## loss of one Br atom from adsorbed CH$_{3}$Br to the Mo(321) surface, leaving CH$_{3}$* and Br*
harmonic transition-state theory on RPBE//rev-vdW-DF2 results
log10 of the forward rate constant in s⁻¹ (200 °C): 10.6
log10 of the forward rate constant in s⁻¹ (300 °C): 11.0
log10 of the forward rate constant in s⁻¹ (400 °C): 11.2
log10 of the backward rate constant in s⁻¹ (300 °C, per site at unit coverages): -11.6
log10 of the reaction probability per collision from the gas (300 °C): -0.8

## wurtzite AlN (#186), Al-site Ce, defect charge +1, conc. 1E20 cm-3, w/o free-carrier scattering, directional avg.
PBEsol (partly with r²SCAN force constants) + T-matrix and Boltzmann transport results
remark: the same calculation in r2SCAN missed its lab check on dopants that give free carriers; the defect's scattering is probably a little low
lattice thermal conductivity at 200 K: 123 W/(m K)
lattice thermal conductivity at 400 K: 84.2 W/(m K)
lattice thermal conductivity at 600 K: 63.3 W/(m K)

## gaseous ScF2, name: scandium difluoride
binary-encounter-Bethe (BEB) theory on Hartree-Fock orbitals with an ωB97M-V threshold results
remark: not checked against measurements; Hartree-Fock's electronic state may differ from DFT's
peak total electron-impact ionization cross section: 5.37 Å²
electron energy at the peak of the ionization cross section: 96 eV

## cubic BN, B-site W, 1 × 10²⁰ cm⁻³ neutral defects, each with 1 unpaired spin
PBEsol (partly with r²SCAN force constants) + T-matrix and Boltzmann transport results
remark: the same calculation in r2SCAN missed its lab check; leaves out scattering by the defect's spin or reorientation; from a small supercell, whose images affect the defect strongly; the force constants are rough; sensitive to a small gap between the defect's levels
mean phonon-defect scattering rate from the force-constant change alone (3 THz): 0.56 ns⁻¹
mean phonon-defect scattering rate from the force-constant change alone (4 THz): 2.0 ns⁻¹
mean phonon-defect scattering rate from the force-constant change alone (6 THz): 17 ns⁻¹
mean phonon-defect scattering rate from the force-constant change alone (8 THz): 140 ns⁻¹
mean phonon-defect scattering rate from the force-constant change alone (12 THz): 200 ns⁻¹
mean phonon-defect scattering rate from the force-constant change alone (16 THz): 160 ns⁻¹

## P2* → 2 P* on Si-terminated IrSi(011) (b < a < c setting)
harmonic transition-state theory on optB88-vdW//rev-vdW-DF2 results
remark: the same calculation in rev-vdW-DF2 missed its lab check on barriers
log10 of the forward rate constant in s⁻¹ (200 °C): 3.4
log10 of the forward rate constant in s⁻¹ (300 °C): 5.0
log10 of the forward rate constant in s⁻¹ (400 °C): 6.2
log10 of the backward rate constant in s⁻¹ (300 °C, per site at unit coverages): 11.1

## amorphous Si$_{3}$N$_{4}$ film surface with NH$_{2}$ and NH site densities of 4.3 and 4.3 nm⁻², respectively, reaction NH2* + MeSO3H → O3SMe* + NH3 (MeSO3H = methanesulfonic acid), at a gas pressure of 10 Pa, in a 1.16 nm² simulation cell
transition-state theory on rev-vdW-DF2//r²SCAN+rVV10 results
remark: this method missed its lab check on sticking probabilities; its edge-sharing tetrahedra may be unusually reactive; one patch of a glass that a learned potential made; the slab has a lower form
Arrhenius activation energy of the reaction from the adsorbed state (250 °C): 0.56 eV
log10 of the rate constant of the reaction from the adsorbed state in s⁻¹ (250 °C): 6.8
log10 of the reverse rate constant in s⁻¹ (250 °C): 3.1
log10 of the reaction probability per collision (250 °C): -1.5

## a-InGaZnO (In:Ga:Zn = 3:1:2), O atom (bonded to 1 Ga and 2 Zn; to 1 Ga and 3 Zn without the defect; 2.60 Å from the defect) at an O vacancy (charge +2; the missing O was bonded to 1 In, 1 Ga and 2 Zn; nearest metals Zn at 2.0 Å, Zn at 2.3 Å, In at 2.6 Å, Ga at 2.6 Å and In at 3.3 Å)
HSE06 on r²SCAN geometries results
remark: such values missed their lab check; a learned potential made the glass; the sign means little, as η is near 1
quadrupole coupling C_Q of ¹⁷O: -4.37 MHz

## amorphous In-Ga-Zn oxide (In:Ga:Zn = 1:3:6), O atom (neighbours Ga at 1.88 Å (which has 4 O), Zn at 2.03 Å (3 O), Zn at 2.06 Å (4 O), Zn at 2.34 Å (5 O); 2.49 Å from the defect) at an O vacancy holding one H (charge +1; as H on metal; the missing O was bonded to 1 Ga and 3 Zn; nearest metals Zn at 1.7 Å, Zn at 1.9 Å, Zn at 2.2 Å, Ga at 2.9 Å and Zn at 2.9 Å)
r2SCAN results
remark: not checked against measurements; a learned potential made the glass; without the cell's charged background, about 0.2 eV higher per unit of positive charge; with the core hole its sign may differ
initial-state O 1s binding-energy shift (relative to its element's mean in the defect-free film): 0.64 eV
initial-state O 1s binding-energy shift (relative to the same atom without the defect): 0.62 eV

## clean (-111)-oriented monoclinic ZrO$_{2}$ surface, surface Zr atom (bonded to 6 O, and to O of the adsorbate; 1.2 Å below the adsorbate-free surface's top heavy atom) beside reacted H2O (split into OH (on Zr) and H (on O)), adsorbed at an areal density of 0.75/nm²
HSE06 ΔSCF on r²SCAN+rVV10 geometries results
remark: its lab check passed, but had no case like this; its calibration, in a metal, may not carry over; other products may be lower; less sure for a transition metal in a compound
core-level Zr 3d5/2 binding energy (from the vacuum level of the adsorbate-free surface, calibrated to one measured line): 186.60 eV

## hydroxylated monoclinic HfO2(-111), with 2.3 terminal OH and 2.3 bridging OH per nm², band of the bend of OH bonded to two Hf (the 2nd highest in wavenumber of 4 such; one mode per cell) at the reacting site after the step O-H* + Hf(OMe)4 → O-Hf(OMe)3* + MeOH, 1.3 nm² cell
rev-vdW-DF2 results
remark: not checked against measurements; the product may have lower forms
infrared intensity (per cell, field normal to the surface): 0.5 km/mol

## gas-phase reaction Si(CH3)2(N(CH3)2)2 + Si(OH)(OSiH3)3 → Si(CH3)2(N(CH3)2)(OSi(OSiH3)3) + HN(CH3)2, second reactant: a molecular model of a lone silanol; surface modeled: silica
ωB97M-V//ωB97X-D3(BJ) results
remark: not checked against measurements
reaction enthalpy at 298 K: -83.3 kJ/mol
Gibbs energy of reaction at 100 °C and 1 bar: -64.5 kJ/mol
Gibbs energy of reaction at 200 °C and 1 bar: -60.3 kJ/mol
Gibbs energy of reaction at 300 °C and 1 bar: -56.2 kJ/mol
Gibbs energy of reaction at 400 °C and 1 bar: -52.2 kJ/mol

## β-Ga$_{2}$O$_{3}$, Ga-site Cu, on Ga bonded to 6 O at 2.00 Å on average, magnetization 2 μB per cell at charge 0 and 1 μB per cell at charge -1
HSE06 results
remark: the host also self-traps holes; such energies were too low in their lab check
vertical emission energy if radiative (hole capture at charge -1): 1.12 eV
vertical photoionization energy (hole release from charge 0): 3.06 eV

## amorphous InGaZnO$_{4}$ cooled from the melt at 3 K/ps, O atom (bonded to 3 In and 1 Ga at 1.94 to 2.27 Å), quenched sample no. 1, free of defects
HSE06 on r²SCAN geometries results
remark: such values missed their lab check; a learned potential made the glass
quadrupole coupling C_Q of ¹⁷O: 2.91 MHz

## non-crystalline Al$_{2}$O$_{3}$ layer over a non-crystalline SiO$_{2}$ underlayer, Si atom (bonded to 3 O at 1.62 to 1.64 Å; 1.5 Å from the defect's centre; 5.5 Å into the amorphous SiO2 from the interface) at an O vacancy (charge 0; 5.9 Å into the amorphous SiO2 from the interface) in a stack
PBEsol ΔSCF on HSE06 geometries results
remark: atoms' shifts narrowly missed their lab check; one small model of the interface; the frozen core made Si's shifts 12% too large in test molecules
core-level Si 2p binding-energy shift (relative to the mean line inside the amorphous SiO2 without the defect): -0.66 eV
initial-state part of the Si 2p shift (relative to the mean line inside the amorphous SiO2 without the defect): 0.10 eV
final-state (screening) part of the Si 2p shift (relative to the mean line inside the amorphous SiO2 without the defect): -0.76 eV

## O vacancy with 2 added H atoms near the amorphous HfO$_{2}$/amorphous In$_{2}$O$_{3}$ interface, 5.4 Å from interface 1 on the amorphous HfO$_{2}$ side
HSE06 results
remark: one site in one model; shallow levels aren't counted; the passivant doesn't stay bonded at the defect; a nearby site is lower; a lower state of another sort isn't counted
stable charge across the gap of amorphous In2O3: 4 e

## bare TiN(100), reaction RuCp2 → C10H9Ru* + H* (by C-H scission, with the H going to the surface's N; RuCp2 = bis(cyclopentadienyl)ruthenium) at a full inhibitor layer of butanethiol (bound by BuSH → C4H9S* + ½ H2; 5.6 per nm²), 1.78 nm² cell
r²SCAN+rVV10 results
remark: not checked against measurements; from a constrained structure, not a true saddle; the inhibitors move aside, over an unknown barrier; the reference layer relaxed to a lower form
transition-state energy (relative to the separated reactants): 6.24 eV
activation barrier (from the adsorbed state): 6.70 eV
shift of the transition-state energy by the inhibitor (inhibited less uninhibited surface, each at its best site): 6.01 eV